DFT results

ferroelectric o-phase (Pca21) Hf₀.₅Zr₀.₅O₂ (001) layer between two grounded Pt (111) contacts, 8 cation planes thick, ordered alloy, fcc Pt strained to fit the film, abrupt single-domain model, polarization counted from cubic fluorite by PBEsol on r2SCAN+rVV10 geometries (remark: not checked against measurements; the electrode is strained by up to 5.7%; an electrode reconstructed) → out-of-plane electric field in the film (negative when opposite to the polarization) 2.2 MV/cm